First-principles data

crystal  system  functional  remark  first-neighbour distance of the Co atom [Å]
an extra Co atom in amorphous Zr2Al2O7  charge 0, mean over cells' lowest sites  r²SCAN  this method missed its lab check; a learned potential made the glass; charge or spin leaves the guest in some cells  1.96